First-principles data

According to SCAN, In₃PSb₂ in Imm2 has a calculated E_gap of 0.0 eV.